{"compound": "amorphous In-Ga-O with In:Ga = 1:2", "system": "O atom (bonded to 1 In and 2 Ga at 1.85 to 2.14 Å), pristine structure from quench run 3", "method": "r²SCAN", "remark": "such values missed their lab check; a learned potential made the glass", "quadrupole coupling C_Q of ¹⁷O [MHz]": 4.30, "field-gradient asymmetry η": 0.80}
{"compound": "amorphous In-Ga-Zn-O (In:Ga:Zn = 2:1:1)", "system": "O atom (bonded to 2 In and 1 Zn; 3.66 Å from the defect) at interstitial H (charge -1; as a hydroxyl; nearest metals Zn at 2.6 Å, Ga at 2.7 Å, In at 2.7 Å, In at 2.7 Å and Zn at 3.1 Å)", "method": "LAK on r2SCAN geometries", "remark": "such values missed their lab check; a learned potential made the glass; it may ionize in a larger cell; metals trap two of the electrons, and in HSE06 such forms are almost never as stable as charge +1", "quadrupole coupling C_Q of ¹⁷O [MHz]": 5.60}
{"compound": "amorphous In-Ga-O with In:Ga = 3:1", "system": "O atom (bonded to 3 In at 2.05 to 2.12 Å), pristine structure from quench run 8", "method": "HSE06 on r2SCAN geometries", "remark": "such values missed their lab check; a learned potential made the glass", "quadrupole coupling C_Q of ¹⁷O [MHz]": 5.65}
{"compound": "amorphous In-Ga-Zn oxide (In:Ga:Zn = 3:1:1)", "system": "O atom (bonded to 3 In; to 4 In without the defect; 3.64 Å from the defect) at an O vacancy holding two H (charge 0; as two H on metals; the missing O was bonded to 2 In and 1 Ga; nearest metals In at 1.8 Å, Ga at 2.0 Å, In at 2.9 Å, Zn at 3.1 Å and In at 3.3 Å)", "method": "r²SCAN", "remark": "such values missed their lab check; a learned potential made the glass; includes a lasting rearrangement of the glass", "quadrupole coupling C_Q of ¹⁷O [MHz]": 3.42, "field-gradient asymmetry η": 0.12}
{"compound": "amorphous In-Zn oxide (In:Zn = 2:1)", "system": "O atom (bonded to 4 In; to 3 In and 1 Zn without the defect; 2.08 Å from the defect) at an O vacancy holding one H (charge +1; as H on metal; the missing O was bonded to 3 In; nearest metals In at 2.1 Å, In at 2.2 Å, In at 2.5 Å, Zn at 3.1 Å and Zn at 3.1 Å)", "method": "LAK on r2SCAN geometries", "remark": "such values missed their lab check; a learned potential made the glass", "quadrupole coupling C_Q of ¹⁷O [MHz]": 3.18}
{"compound": "amorphous Ga-Zn-O with Ga:Zn = 5:1", "system": "O atom (bonded to 3 Ga and 1 Zn; 3.96 Å from the defect) at interstitial H (charge -1; as a hydroxyl; nearest metals Zn at 2.3 Å, Ga at 2.3 Å, Ga at 2.4 Å, Ga at 2.7 Å and Ga at 3.0 Å)", "method": "HSE06 on r2SCAN geometries", "remark": "such values missed their lab check; a learned potential made the glass; metals trap two of the electrons; includes a lasting rearrangement of the glass", "quadrupole coupling C_Q of ¹⁷O [MHz]": 2.94}
{"compound": "amorphous In-Ga-Zn-O (In:Ga:Zn = 5:1:6)", "system": "O atom (bonded to 3 In and 1 Zn; 3.11 Å from the defect) at interstitial H (charge -1; as H on metal; nearest metals Zn at 1.7 Å, In at 1.9 Å, Zn at 2.2 Å, Zn at 3.3 Å and In at 3.5 Å)", "method": "HSE06 on r2SCAN geometries", "remark": "such values missed their lab check; a learned potential made the glass; usually not the lowest form at this charge; the sign means little, as η is near 1", "quadrupole coupling C_Q of ¹⁷O [MHz]": -1.78}
{"compound": "amorphous In-Zn-O with In:Zn = 5:1", "system": "O atom (bonded to 3 In and 1 Zn at 1.99 to 2.37 Å) (the lower in coupling of 2 such), pristine structure from quench run 6", "method": "r²SCAN", "remark": "such values missed their lab check; a learned potential made the glass", "quadrupole coupling C_Q of ¹⁷O [MHz]": -2.61, "field-gradient asymmetry η": 0.53}
{"compound": "amorphous In-Ga-O with In:Ga = 1:1", "system": "O atom (bonded to 2 In and 2 Ga at 1.88 to 2.45 Å), pristine structure from quench run 7", "method": "r²SCAN", "remark": "such values missed their lab check; a learned potential made the glass", "quadrupole coupling C_Q of ¹⁷O [MHz]": 3.01, "field-gradient asymmetry η": 0.18}
{"compound": "amorphous Ga-Zn oxide (Ga:Zn = 1:5)", "system": "O atom (bonded to 1 Ga and 2 Zn; to 1 Ga and 3 Zn without the defect; 3.53 Å from the defect) at an O vacancy (charge 0; the missing O was bonded to 4 Zn; nearest metals Zn at 1.5 Å, Zn at 1.7 Å, Zn at 2.4 Å, Zn at 2.9 Å and Zn at 3.0 Å)", "method": "LAK on r2SCAN geometries", "remark": "such values missed their lab check; a learned potential made the glass; includes a lasting rearrangement of the glass", "quadrupole coupling C_Q of ¹⁷O [MHz]": 4.50}
{"compound": "amorphous In-Zn-O with In:Zn = 1:2", "system": "O atom (bonded to 2 In and 2 Zn; 3.94 Å from the defect) at interstitial H (charge -1; as H on metal; nearest metals Zn at 1.7 Å, In at 2.0 Å, Zn at 2.7 Å, In at 2.8 Å and Zn at 2.9 Å)", "method": "LAK on r2SCAN geometries", "remark": "such values missed their lab check; a learned potential made the glass; usually not the lowest form at this charge; includes a lasting rearrangement of the glass", "quadrupole coupling C_Q of ¹⁷O [MHz]": -2.23}
{"compound": "amorphous In-Ga-O with In:Ga = 1:5", "system": "O atom (bonded to 2 Ga at 1.79 Å), pristine structure from quench run 3", "method": "HSE06 on r2SCAN geometries", "remark": "such values missed their lab check; a learned potential made the glass", "quadrupole coupling C_Q of ¹⁷O [MHz]": 5.57}
{"compound": "amorphous InGaZnO4 (cooled at 3 K/ps)", "system": "O atom (bonded to 2 Ga and 1 Zn; 3.91 Å from the defect) at interstitial H (charge -1; as a hydroxyl; nearest metals Zn at 2.5 Å, In at 2.5 Å, Zn at 2.5 Å, In at 2.6 Å and Zn at 2.6 Å)", "method": "r²SCAN", "remark": "such values missed their lab check; a learned potential made the glass; it may ionize in a larger cell; metals trap two of the electrons, and in HSE06 such forms are almost never as stable as charge +1; includes a lasting rearrangement of the glass; the sign means little, as η is near 1", "quadrupole coupling C_Q of ¹⁷O [MHz]": 4.88, "field-gradient asymmetry η": 0.94}
{"compound": "amorphous Ga-Zn-O with Ga:Zn = 1:2", "system": "O atom (bonded to 1 Ga and 3 Zn at 1.88 to 2.09 Å), pristine structure from quench run 6", "method": "r²SCAN", "remark": "such values missed their lab check; a learned potential made the glass", "quadrupole coupling C_Q of ¹⁷O [MHz]": 1.59, "field-gradient asymmetry η": 0.70}
{"compound": "Ga2O3 in the amorphous state", "system": "O atom (bonded to 3 Ga; 2.65 Å from the defect) at an O vacancy holding one H (charge -1; as H on metal; the missing O was bonded to 3 Ga; nearest metals Ga at 1.9 Å, Ga at 1.9 Å, Ga at 2.0 Å, Ga at 2.6 Å and Ga at 3.2 Å)", "method": "HSE06 on r2SCAN geometries", "remark": "such values missed their lab check; a learned potential made the glass; metals trap two of the electrons", "quadrupole coupling C_Q of ¹⁷O [MHz]": 3.93}
{"compound": "amorphous In-Ga-Zn oxide (In:Ga:Zn = 3:2:1)", "system": "O atom (bonded to 2 Ga and 1 Zn; 2.86 Å from the defect) at an O vacancy with one H 2.9 Å away (charge -1; as H on metal; the missing O was bonded to 1 In, 1 Ga and 2 Zn; the metals nearest to the vacant site are Ga at 1.7 Å, In at 1.9 Å, Zn at 2.2 Å, Zn at 2.3 Å and In at 3.6 Å)", "method": "HSE06 on r2SCAN geometries", "remark": "such values missed their lab check; a learned potential made the glass; it may ionize in a larger cell; metals trap two of the electrons, and in HSE06 such forms are almost never as stable as charge +1", "quadrupole coupling C_Q of ¹⁷O [MHz]": 5.34}